Q: What does HISS give for Mn8Ga3Ge [Amm2]?
A: The net magnetic moment is 2.67 μB/atom.

Task: estimate the r2SCAN result for Be3Mn4Si3O12Se [P-43n] (remark: not the ground state).
Answer: net magnetic moment 0.87 μB/atom

Task: estimate the HISS result for the (110) surface plane of FeCoPt4Ni4 [P4mm] (3.8 Å thick) (remark: doubtful: the cells may be in different spin or electronic states, so their differences needn't come from the stated change).
Answer: net magnetic moment 1.14 μB/atom

Q: What does v2-sregTM give for Mn3Ir [Pm-3m] (remark: doubtful)?
A: The net magnetic moment is 0.68 μB/atom.

Task: estimate the PBEsol result for Hf2CrB6 [P6/mmm].
Answer: net magnetic moment 0.21 μB/atom

Task: estimate the HSE06 result for the (11-20) surface plane of Ta2NbVN4 [P-6m2] (5.8 Å thick) (remark: doubtful).
Answer: net magnetic moment 0.00 μB/atom

Q: What does HSE06 give for Fe6IrAl [C2/m]?
A: The net magnetic moment is 2.28 μB/atom.

Task: estimate the SCAN+rVV10 result for Sr3HfFeRuO9 [P3m1].
Answer: net magnetic moment 0.51 μB/atom